r2SCAN+rVV10 gives monoclinic Ba3OSe2 (space group C2/c) (at T = 300 K) a frequency ω at which the normalized cumulative κ_L of 100 nm grains reaches 50% of 35 cm⁻¹ and a frequency ω at which the normalized cumulative κ_L of 100 nm grains reaches 90% of 271 cm⁻¹.
r2SCAN gives hexagonal Bi3TeO9B (space group P6_3) (at T = 300 K) a frequency ω at which the normalized cumulative κ_L of 100 nm grains reaches 50% of 40 cm⁻¹ and a frequency ω at which the normalized cumulative κ_L of 100 nm grains reaches 90% of 158 cm⁻¹.
r2SCAN+rVV10 predicts that tetragonal Ca4GeSe5 (space group I4) (at T = 300 K) has a frequency ω at which the normalized cumulative κ_L of 100 nm grains reaches 50% of 90 cm⁻¹ and a frequency ω at which the normalized cumulative κ_L of 100 nm grains reaches 90% of 184 cm⁻¹.
r2SCAN+rVV10 predicts that TaSe3 (space group P21/m) (at 300 K) has a frequency ω at which the normalized cumulative κ_L of 100 nm grains reaches 50% of 54 cm⁻¹ and a frequency ω at which the normalized cumulative κ_L of 100 nm grains reaches 90% of 158 cm⁻¹.
r2SCAN gives Ti2Ru3As2 (space group R3m) (at 600 K) a frequency ω at which the normalized cumulative κ_L of 100 nm grains reaches 50% of 107 cm⁻¹ and a frequency ω at which the normalized cumulative κ_L of 100 nm grains reaches 90% of 194 cm⁻¹.
r2SCAN gives tetragonal MgAs4 (space group P4_12_12) (at T = 600 K) a frequency ω at which the normalized cumulative κ_L of 100 nm grains reaches 50% of 47 cm⁻¹ and a frequency ω at which the normalized cumulative κ_L of 100 nm grains reaches 90% of 84 cm⁻¹.
r2SCAN predicts that double perovskite ZrMgLa2O6 (at T = 600 K) has a frequency ω at which the normalized cumulative κ_L of 100 nm grains reaches 50% of 57 cm⁻¹ and a frequency ω at which the normalized cumulative κ_L of 100 nm grains reaches 90% of 270 cm⁻¹.
r2SCAN gives orthorhombic AlZn2O2N (space group Cmc2_1) (at T = 600 K) a frequency ω at which the normalized cumulative κ_L of 100 nm grains reaches 50% of 87 cm⁻¹ and a frequency ω at which the normalized cumulative κ_L of 100 nm grains reaches 90% of 188 cm⁻¹.
r2SCAN predicts that hexagonal Cs2Mo3O12Se (space group P6_3) (at T = 300 K) has a frequency ω at which the normalized cumulative κ_L of 100 nm grains reaches 50% of 69 cm⁻¹ and a frequency ω at which the normalized cumulative κ_L of 100 nm grains reaches 90% of 283 cm⁻¹.
r2SCAN predicts that monoclinic CaGeP2O8 (space group C2/c) (at T = 300 K) has a frequency ω at which the normalized cumulative κ_L of 100 nm grains reaches 50% of 94 cm⁻¹ and a frequency ω at which the normalized cumulative κ_L of 100 nm grains reaches 90% of 311 cm⁻¹.
r2SCAN predicts that tetragonal MgSrGe (space group P4/nmm) (at T = 300 K) has a frequency ω at which the normalized cumulative κ_L of 100 nm grains reaches 50% of 82 cm⁻¹ and a frequency ω at which the normalized cumulative κ_L of 100 nm grains reaches 90% of 143 cm⁻¹.
r2SCAN gives La2Fe2S5 (space group Cmc21) (at 300 K) a frequency ω at which the normalized cumulative κ_L of 100 nm grains reaches 50% of 49 cm⁻¹ and a frequency ω at which the normalized cumulative κ_L of 100 nm grains reaches 90% of 159 cm⁻¹.
r2SCAN+rVV10 gives rhombohedral cadmium phosphorus triselenide (space group R-3) (at T = 300 K) a frequency ω at which the normalized cumulative κ_L of 100 nm grains reaches 50% of 38 cm⁻¹ and a frequency ω at which the normalized cumulative κ_L of 100 nm grains reaches 90% of 106 cm⁻¹.
r2SCAN predicts that cubic RuFeTiGe (space group F-43m) (at T = 600 K) has a frequency ω at which the normalized cumulative κ_L of 100 nm grains reaches 50% of 140 cm⁻¹ and a frequency ω at which the normalized cumulative κ_L of 100 nm grains reaches 90% of 251 cm⁻¹.
r2SCAN predicts that monoclinic ordered ZnSiAs1.5P0.5 (space group C2) (at T = 600 K) has a frequency ω at which the normalized cumulative κ_L of 100 nm grains reaches 50% of 65 cm⁻¹ and a frequency ω at which the normalized cumulative κ_L of 100 nm grains reaches 90% of 146 cm⁻¹.
r2SCAN gives YAlIrO6 (space group P-31c) (at 600 K) a frequency ω at which the normalized cumulative κ_L of 100 nm grains reaches 50% of 85 cm⁻¹ and a frequency ω at which the normalized cumulative κ_L of 100 nm grains reaches 90% of 209 cm⁻¹.